YAl₃O₆ [#148] was studied in TASK, where its reciprocal of the direction-averaged inverse hole effective mass equals 1.477 m₀.

Fr₂RbBiH₃F₃ [#42] was studied in DFT (PBEsol), where its reciprocal of the direction-averaged inverse hole effective mass equals 0.979 m₀ and its max. Γ phonon freq. (computed cell) equals 1332 cm⁻¹.

Within DFT (r2SCAN), SrPbN₂ [#122] is found to have a reciprocal of the direction-averaged inverse hole effective mass of 0.569 m₀.

Zn₂GeSiAs₄ [#82] was studied in mBEEF, where its reciprocal of the direction-averaged inverse hole effective mass equals 0.176 m₀.

Al₆PAs₂Sb₃ [#156] was studied in DFT (PBEsol) (remark: doubtful: the gap is so narrow that the bands may be inverted), where its reciprocal of the direction-averaged inverse hole effective mass equals 0.264 m₀.

SrCu₂SiS₃Se [#1] was studied in TASK, where its reciprocal of the direction-averaged inverse hole effective mass equals 1.380 m₀.

Rb₂P₃N₃ [#69] was studied in OFR2 (remark: doubtful), where its reciprocal of the direction-averaged inverse hole effective mass equals 0.482 m₀.

Within SG4, ScSi₂TaO₈ [#119] is found to have a reciprocal of the direction-averaged inverse hole effective mass of 2.521 m₀.

AlGaSi₂O₆ [#157] was studied in DFT (LDA), where its reciprocal of the direction-averaged inverse hole effective mass equals 0.695 m₀.

palladium dioxide [#186] was studied in r²SCAN+D3(BJ) (remark: doubtful: two programs disagree under rev-vdW-DF2), where its reciprocal of the direction-averaged inverse hole effective mass equals 4.042 m₀.

Within DFT (r2SCAN), Ag₂Ga₂TeS₃ [#5] is found to have a reciprocal of the direction-averaged inverse hole effective mass of 0.369 m₀ and an enthalpy of mixing ΔH_mix from the I4̄2d end members AgGaS₂ and AgGaTe₂ of 25.43 meV atom⁻¹.

Within vdW-DF, magnesium germanium nitride [#122] is found to have a reciprocal of the direction-averaged inverse hole effective mass of 0.507 m₀.